Simulation summary

In1 N1 Sc2 [P6$_{3}$/mmc], neutral missing In atom (v$_{\mathrm{In}}$), In-rich growth conditions by r2SCAN -> ΔE$_{f}$ 2.15 eV
K4 Te4 Zr1 [P4$_{2}$/nmc] by r²SCAN+rVV10 -> mean atomic volume 41.4 Å^3/atom